Computed values

At the optB86b-vdW level, Ca2Pd2CuGe3 (Pm) shows a mean density of states in a window of roughly ±0.4 eV centred on E$_F$ of 0.550 states/eV per atom.
At the HSE06 level, In-site Cd in Ag3 In1 (C2/m) (substituted fraction x = 1/8) shows a mean density of states in a window of roughly ±0.4 eV centred on E$_F$ of 0.269 states/eV per atom.
According to GGA-PBEsol, Cu-site Ag in Cu2 O4 Y1 (C2/c) (substituted fraction x = 1/8) (remark: doubtful: it relaxed to a cell whose proportions differ from the given one's by over 8%) has a mean density of states in a window of roughly ±0.4 eV centred on E$_F$ of 0.387 states/eV per atom, a spin polarization around the Fermi energy of 24.20 %, a total spin moment per cell of 3.443 μB and a maximum spin magnetic moment on a single atom of 0.310 μB.
According to rev-vdW-DF2, a neutral Zn-on-Ga antisite in Ga1 Ir2 Zn1 (P4/mmm) (simulation box of 32 atoms) has a mean density of states in a window of roughly ±0.4 eV centred on E$_F$ of 0.353 states/eV per atom.